| compound | system | method | remark | ΔEB(Zn 1s, initial state) with respect to the pristine-film Zn average [eV] | Zn 1s binding energy shift in the initial-state approximation, relative to the same atom without the defect [eV] |
|---|---|---|---|---|---|
| amorphous InGaZnO4 | Zn atom (bonded to 4 O; 3.61 Å from the defect) at an O vacancy holding one H (charge -1; as H on metal; the missing O was bonded to 1 In, 1 Ga and 1 Zn; nearest metals In at 1.8 Å, Zn at 1.9 Å, Ga at 2.1 Å, In at 2.7 Å and In at 3.5 Å) | DFT-r2SCAN | not checked against measurements; a learned potential made the glass; it may ionize in a larger cell; metals trap two of the electrons, and in HSE06 such forms are almost never as stable as charge +1; without the cell's charged background, about 0.2 eV higher per unit of positive charge; with the core hole its sign may differ | -0.57 | -0.05 |